Calculated properties

When Cs2AgTcCl6 (Fm-3m) is calculated with r2SCAN+rVV10, the E<sub>form</sub> is -1.5 eV/atom.
When triclinic Pd<sub>2</sub>BiO<sub>4</sub> (P-1) is calculated with r2SCAN, the E<sub>form</sub> is -0.9 eV/atom.